DFT results

r2SCAN meta-GGA predicts that Ti occupying an Al site at the coincidence-site-lattice Σ3 (112)[1-10] symmetric tilt boundary in L1_2 Al<sub>3</sub>Sc (most stable site, one solute atom per 1.64 nm²) has a shortest Ti-Al distance from the solute of 2.79 Å, a shortest Ti-Sc distance from the solute of 2.98 Å, a Bader charge of the Ti solute of 0.74 e, a Hirshfeld magnetic moment of the Ti solute of 0.00 μB and a Voronoi volume of the Ti solute of 18.8 Å³.
r2SCAN meta-GGA gives Ti substituting for Rh at the Σ3 (111)[1-10] symmetric tilt grain boundary in RhAl with the CsCl structure (most stable site, one solute atom per 0.61 nm²) a shortest Ti-Al distance from the solute of 2.79 Å, a shortest Ti-Rh distance from the solute of 3.10 Å, a Hirshfeld magnetic moment of the Ti solute of 1.24 μB and a Voronoi volume of the Ti solute of 17.1 Å³.